Calculated properties

BaGd₇Sc₈O₁₅F [Cm, no. 8] / r²SCAN (remark: the magnetic order is undecided) / total magnetic moment per atom 0.22 μB per atom
Pr₂VO₄(AsO₄) [I4̄m2, no. 119] / r²SCAN / formation energy from the elements -2.90 eV atom⁻¹
ScNb₃Si₄Se₄ [P4mm, no. 99] / r2SCAN+rVV10 / average volume per atom 18.5 Å3/atom
hexagonal yttrium manganite [P6₃cm, no. 185] / r2SCAN+U (remark: the magnetic order is undecided) / total magnetic moment per atom 0.27 μB per atom; vs experiment: YMnO3 (hexagonal, P63cm): saturation moment per atom 0.04 μB (in a saturating field, average per Mn over oxygen-deficient strained film on Al2O3 with coexisting ferromagnetic and antiferromagnetic regions, SQUID magnetometry)